First-principles data

BEEF-vdW gives the (11-20) surface of FeCo2 (P-3m1) (7.9 Å film) a magnetic moment of 2.09 μ_B/atom.
HSEsol gives a (11-20) film of Ti2GaN (about 9 Å thick (on the ordered crystal's own axes), with Fe for the outermost Ti) a magnetic moment of 0.41 μ_B/atom.
DFT (r2SCAN) gives a (0001)-oriented Fe3Pt surface (R-3m, #166) (5.2 Å film) a magnetic moment of 2.31 μ_B/atom.
PBEsol+D3(BJ)+U+SOC gives CsSmS2 (R-3m, #166) a magnetic moment of 1.24 μ_B/atom.
DFT (LDA) predicts that UCuGa (P63/mmc) has a magnetic moment of 0.71 μ_B/atom.
PBEsol+SOC predicts that CoCu2Al2 (I4/mmm, #139) has a magnetic moment of 0.29 μ_B/atom.
DFT-PBEsol gives Ir4Co (I4/m) a magnetic moment of 0.28 μ_B/atom.
hybrid DFT (HSE06) predicts that a (100)-oriented InMnF3 surface (Ama2, #40) (4.1 Å film) (remark: not the ground state) has a magnetic moment of 1.00 μ_B/atom.
DFT (r2SCAN) gives a (010)-oriented Ni7Zn3 surface (C2/m, #12) (3.6 Å film) (remark: doubtful) a magnetic moment of 0.38 μ_B/atom.
hybrid DFT (HSE06) gives a (11-20)-oriented YCo2Zn surface (R3m, #160) (8.0 Å film) a magnetic moment of 0.76 μ_B/atom.
DFT (r2SCAN) predicts that a (010)-oriented EuI2 surface (Pbca, #61) (14.8 Å film) has a magnetic moment of 2.33 μ_B/atom.
DFT (r2SCAN) gives a (100)-oriented Pd2NiF8 surface (C2/m, #12) (8.9 Å film) (remark: not the ground state; doubtful) a magnetic moment of 0.16 μ_B/atom.